Simulation summary

With MACE-MPA-0 (machine-learned potential), we obtain for triclinic Si3GeAs4O2 [P1, #1] a ΔHf of -0.66 eV atom⁻¹.
With r2SCAN meta-GGA, we obtain for monoclinic WMo3Pt2Ag2 [Pm, #6] (remark: doubtful: it includes the strain energy of another functional's geometry) a ΔHf of 0.24 eV atom⁻¹.
Calculations on orthorhombic PtAuGe8 [C222, #21] with PET-OMat-S (machine-learned potential) yield a ΔHf of 0.00 eV atom⁻¹.
With MACE-MPA-0+D3(BJ) (machine-learned potential), we obtain for a two-dimensional crystal of monoclinic Mo3SSe3Te2 [Cm, #8] (1-layer-thick film) a ΔHf of -0.49 eV atom⁻¹.
Calculations on monoclinic InAl2Ga3N6 [Pm, #6] with DFT-LDA (remark: doubtful: it includes the strain energy of another functional's geometry) yield a ΔHf of -0.90 eV atom⁻¹.
Calculations on tetragonal Fe2PCl [P4mm, #99] with DFT-LDA (remark: doubtful: it includes the strain energy of another functional's geometry) yield a ΔHf of -0.16 eV atom⁻¹.
With DFT-LDA, we obtain for palmierite-type Ba3Nb2O8 (remark: doubtful: it includes the strain energy of another functional's geometry) a ΔHf of -3.20 eV atom⁻¹.
With SevenNet-0 (machine-learned potential), we obtain for HgZnS2 [P3m1] a ΔHf of -0.43 eV atom⁻¹.
Calculations on cubic GaB3P4 [P-43m, #215] with WC yield a ΔHf of -0.20 eV atom⁻¹.
With r2SCAN+D4, we obtain for a two-dimensional crystal of AlB3N4 (remark: doubtful: it includes the strain energy of another functional's geometry) a ΔHf of -1.04 eV atom⁻¹.
With DFT (PBEsol), we obtain for Co3Pd [Pmmm] a ΔHf of 0.06 eV atom⁻¹.
Calculations on rhombohedral Sn3PtSe8 [R-3m, #166] with WC (remark: doubtful: it includes the strain energy of another functional's geometry) yield a ΔHf of -0.37 eV atom⁻¹.
With DFT (PBEsol), we obtain for HfTaSi [Amm2] (remark: doubtful: it includes the strain energy of another functional's geometry) a ΔHf of -0.37 eV atom⁻¹.
With DFT (PBEsol), we obtain for hexagonal HfTaN2 [P-6m2, #187] a ΔHf of -1.60 eV atom⁻¹.
With MACE-MPA-0+D3(BJ) (machine-learned potential), we obtain for brucite (MgH2O2) a ΔHf of -1.95 eV atom⁻¹. When MgH2O2 (P-3m1) is measured, the formation enthalpy is -221.9 kcal/mol (brucite, 298 K).
Calculations on monoclinic Hf2Ti4C3N3 [Cm, #8] with PET-OMat-S (machine-learned potential) yield a ΔHf of -1.37 eV atom⁻¹.
Calculations on orthorhombic TiSn2O6 [C222, #21] with SevenNet-l3i5 (machine-learned potential) yield a ΔHf of -1.85 eV atom⁻¹.
Calculations on SiGeO4 [P63mc] with MACE-MPA-0+D3(BJ) (machine-learned potential) yield a ΔHf of -2.31 eV atom⁻¹.
Calculations on hexagonal Ti2SiGe [P-6m2, #187] with optB88-vdW (remark: doubtful: it includes the strain energy of another functional's geometry) yield a ΔHf of -0.38 eV atom⁻¹.
With MACE-MPA-0+D3(BJ) (machine-learned potential), we obtain for Al7InGa2P10 [Pm] a ΔHf of -0.50 eV atom⁻¹.
Calculations on monoclinic Bi2Sb2Se3Te3 [Pm, #6] with PBE+D3(BJ) yield a ΔHf of -0.23 eV atom⁻¹.
Calculations on a two-dimensional crystal of trigonal InGaSSe [P3m1, #156] (1-layer-thick film) with PBE+D3 yield a ΔHf of -0.53 eV atom⁻¹.
With DFT (PBE), we obtain for alpha-quartz SiO2 [P3221] (remark: doubtful: it includes the strain energy of another functional's geometry) a ΔHf of -2.68 eV atom⁻¹. In experiments on it, the formation enthalpy is -911 kJ/mol (α quartz, 298.15 K).
With SevenNet-0 (machine-learned potential), we obtain for monoclinic Cr3Fe4 [C2/m, #12] a ΔHf of -0.03 eV atom⁻¹.